Simulation summary

- hcp Co (space group P63/mmc), (10-10) surface, 6.4 Å film: RPBE electronic DOS in a window of about ±0.2 eV centered on the Fermi energy 0.928 states/eV per atom, near-E_F spin polarization -70.32 %, highest spin moment of any atom 1.791 μ_B